Simulation summary

At the PBE level, PbMg$_2$Se$_3$ (space group P$\bar{3}$m1) shows a softest optical mode frequency at q = 0 (negative if unstable) of 55.29 cm-1.
According to r²SCAN, chalcopyrite BeSiN2 (space group I-42d) (-1.2% uniaxial strain along [001]) has a calculated min. direct gap of 4.069 eV.